| Formula | Space group | Functional | ε_2 at 0.5 eV excluding the intraband (Drude) term | ε_2 at 0.75 eV excluding the intraband (Drude) term | ε_2 at 1 eV excluding the intraband (Drude) term | ε_2 at 1.25 eV excluding the intraband (Drude) term | ε_2 at 1.5 eV excluding the intraband (Drude) term | ε_2 at 2 eV excluding the intraband (Drude) term |
|---|---|---|---|---|---|---|---|---|
| Ti4GaAs | P4/mcc | r2SCAN meta-GGA | 52 | 45 | 34 | 28 | 25 | 23 |